First-principles data

According to PBE, Ca$_2$AlNbO$_6$ (space group P4/mmm) has a bulk elastic modulus of 171 GPa. According to PBEsol, wurtzite GaP has a bulk elastic modulus of 85 GPa. As measured, GaP (F-43m) has a bulk modulus of 88.8 GPa. According to PET-OMat-S (machine-learned potential), GaAl$_4$Sb$_5$ (space group R3m) has a bulk elastic modulus of 48 GPa. At the PET-OMat-S (machine-learned potential) level, MnMoH (space group P3m1) shows a bulk elastic modulus of 197 GPa.